compound	space group	system	theory	remark	result
amorphous In-Ga-Zn-O (In:Ga:Zn = 1:4:1)	-	Ga atom (neighbours O at 1.83, 1.83, 1.86 and 1.92 Å; nearest metal Ga at 2.74 Å; 2.32 Å from the defect) at an O vacancy (charge +2; the missing O was bonded to 2 Ga and 1 Zn; nearest metals Ga at 2.3 Å, Zn at 2.4 Å, Ga at 2.6 Å, Ga at 3.5 Å and Ga at 3.6 Å)	HSE06 ΔSCF on r2SCAN geometries	not checked against measurements; a learned potential made the glass; without the cell's charged background, about 0.2 eV higher per unit of positive charge	core-level Ga 2p binding-energy shift (relative to its element's mean in the defect-free film) 0.41 eV
gallium arsenide (GaAs)	-	As-site vacancy complexed with B at the Ga position, charge +3, atom: Ga with 3 As at 2.39 Å, 3.0 Å from the defect	HSE06 ΔSCF on r2SCAN geometries	such values missed their lab check, which had only other elements; one k-point can split like atoms by about 0.3 eV	core-level Ga 2p binding-energy shift (relative to the perfect crystal) 1.24 eV
amorphous In-Ga-Zn-O (In:Ga:Zn = 4:2:3)	-	Ga atom (neighbours O at 1.91, 1.93, 1.98, 2.00 and 2.13 Å; H at 1.73 Å; nearest metal Ga at 2.72 Å; 1.73 Å from the defect) at an O vacancy with one H 2.8 Å away (charge -1; as H on metal; the missing O was bonded to 3 In; the metals nearest to the vacant site are In at 1.9 Å, In at 2.0 Å, In at 2.5 Å, In at 3.1 Å and In at 3.2 Å)	r2SCAN ΔSCF	not checked against measurements; a learned potential made the glass; metals trap two of the electrons, and in HSE06 such forms are almost never as stable as charge +1; without the cell's charged background, about 0.2 eV higher per unit of positive charge	core-level Ga 2p binding-energy shift (relative to its element's mean in the defect-free film) -0.55 eV
Ga-Zn-O in the amorphous phase (Ga:Zn at. ratio 5:1)	-	Ga atom (with a share of the trapped electrons; neighbours O at 1.89, 1.90 and 1.94 Å; nearest metal Ga at 2.49 Å; 1.51 Å from the defect) at an O vacancy (charge 0; the missing O was bonded to 3 Ga; nearest metals Ga at 1.5 Å, Ga at 1.5 Å, Ga at 2.4 Å, Ga at 2.9 Å and Ga at 3.3 Å)	HSE06 ΔSCF on r2SCAN geometries	not checked against measurements; a learned potential made the glass	core-level Ga 2p binding-energy shift (relative to its element's mean in the defect-free film) -0.80 eV
Ga-Zn-O in the amorphous phase (Ga:Zn at. ratio 1:2)	-	Ga atom (with a share of the trapped electrons; neighbours O at 1.88, 1.88 and 1.96 Å; nearest metal Zn at 2.37 Å; 1.71 Å from the defect) at an O vacancy (charge 0; the missing O was bonded to 1 Ga and 3 Zn; nearest metals Zn at 1.4 Å, Ga at 1.7 Å, Zn at 2.5 Å, Zn at 2.7 Å and Zn at 2.8 Å)	HSE06 ΔSCF on r2SCAN geometries	not checked against measurements; a learned potential made the glass	core-level Ga 2p binding-energy shift (relative to its element's mean in the defect-free film) -0.62 eV
amorphous In-Ga oxide (In:Ga = 2:1)	-	Ga atom (neighbours O at 1.86, 1.90, 1.94, 2.07 and 2.08 Å; nearest metal Ga at 3.15 Å), defect-free, quenched sample 4	LAK ΔSCF on r2SCAN geometries	not checked against measurements; a learned potential made the glass	core-level Ga 2p binding-energy shift (relative to its element's mean in the defect-free film) 0.42 eV
amorphous In-Ga-Zn-O (In:Ga:Zn = 4:1:1)	-	Ga atom (neighbours O at 1.91, 1.94, 2.01 and 2.08 Å; H at 1.55 Å; nearest metal In at 3.04 Å; 1.55 Å from the defect) at interstitial H (charge -1; as H on metal; nearest metals Ga at 1.6 Å, In at 2.8 Å, In at 3.1 Å, In at 3.3 Å and Ga at 3.3 Å)	LAK ΔSCF on r2SCAN geometries	not checked against measurements; a learned potential made the glass; usually not the lowest form at this charge; without the cell's charged background, about 0.2 eV higher per unit of positive charge	core-level Ga 2p binding-energy shift (relative to its element's mean in the defect-free film) -0.68 eV
CuAu-I ordered InGaAs2	P-4m2	Os on Ga's site, In and Ga in alternate (001) planes (the real alloy is mostly random), charge +1, atom: Ga with 4 As at 2.47 to 2.54 Å, 4.1 Å from the defect	HSE06 ΔSCF on r2SCAN geometries	such values missed their lab check, which had only other elements; one k-point can split like atoms by about 0.3 eV	core-level Ga 2p binding-energy shift (relative to the perfect crystal) 0.15 eV
amorphous Ga2O3	-	Ga atom (with a share of the trapped electrons; neighbours O at 1.90, 1.96 and 1.97 Å; nearest metal Ga at 2.73 Å; 1.25 Å from the defect) at an O vacancy (charge 0; the missing O was bonded to 4 Ga; nearest metals Ga at 1.2 Å, Ga at 1.7 Å, Ga at 2.2 Å, Ga at 2.5 Å and Ga at 3.5 Å)	HSE06 ΔSCF on r2SCAN geometries	not checked against measurements; a learned potential made the glass	core-level Ga 2p binding-energy shift (relative to its element's mean in the defect-free film) -0.58 eV
amorphous In-Ga oxide (In:Ga = 1:5)	-	Ga atom (neighbours O at 1.85, 1.92, 1.92 and 2.04 Å; H at 1.71 Å; nearest metal Ga at 2.91 Å; 1.71 Å from the defect) at interstitial H (charge -1; as H on metal; nearest metals Ga at 1.7 Å, In at 1.8 Å, Ga at 2.3 Å, In at 2.8 Å and Ga at 3.6 Å)	HSE06 ΔSCF on r2SCAN geometries	not checked against measurements; a learned potential made the glass; usually not the lowest form at this charge; without the cell's charged background, about 0.2 eV higher per unit of positive charge	core-level Ga 2p binding-energy shift (relative to its element's mean in the defect-free film) 0.26 eV
non-crystalline HfO2 layer over a non-crystalline InGaZn4O7 underlayer	-	Ga atom (bonded to 3 O at 1.81 to 1.84 Å and 1 N at 1.91 Å; bonded to the added N; 4.9 Å into the amorphous InGaZn4O7 from the interface) at N on O's site with added H (charge 0; 6.8 Å into the amorphous InGaZn4O7 from the interface) in a stack	HSE06 ΔSCF	atoms' shifts narrowly missed their lab check; one small model of the interface	core-level Ga 2p binding-energy shift (relative to the mean line inside the amorphous InGaZn4O7 without the defect) -0.58 eV
Ga-Zn-O in the amorphous phase (Ga:Zn at. ratio 1:1)	-	Ga atom (neighbours O at 1.79, 1.84, 1.85 and 1.90 Å; nearest metal Ga at 3.08 Å; 2.46 Å from the defect) at interstitial H (charge +1; as a hydroxyl; nearest metals Ga at 2.4 Å, Ga at 2.5 Å, Zn at 2.8 Å, Zn at 2.8 Å and Ga at 3.0 Å)	r2SCAN ΔSCF	not checked against measurements; a learned potential made the glass; without the cell's charged background, about 0.2 eV higher per unit of positive charge	core-level Ga 2p binding-energy shift (relative to its element's mean in the defect-free film) 0.26 eV